{"formula": "monoclinic Y₆AsP₄Bi", "sg": "C2/m, No. 12", "xc": "DFT (LDA)", "DOS within ~0.4 eV of EF [states/eV per atom]": 0.159}